Computed values

## 2H-WS2:Os (P63/mmc, [Os] = 7.7×10²⁰ cm⁻³, 4.17% of W sites), bulk layered crystal, periodic array of neutral dopants, at the undoped r2SCAN+rVV10 lattice, site symmetry mm2, no spin-orbit coupling
r2SCAN on r2SCAN+rVV10 geometries results
remark: not checked against measurements
change in energy on doping of the fourth-lowest level of the split conduction band edge: 0.029 eV
spectral weight, fourth-lowest split CBM level: 18 %
shift on doping of the fifth-lowest level into which the conduction band edge splits: 0.332 eV
spectral weight of the fifth-lowest level into which the conduction band edge splits: 9 %